DFT results

Sc2SeTe2 (R-3m) | DFT-LDA | D(E) averaged from about 0.2 eV below to about 0.2 eV above EF 0.129 states/eV per atom
(10-10)-oriented hexagonal NiTe surface, 6.9 Å film | DFT (PBEsol) | D(E) averaged from about 0.2 eV below to about 0.2 eV above EF 0.545 states/eV per atom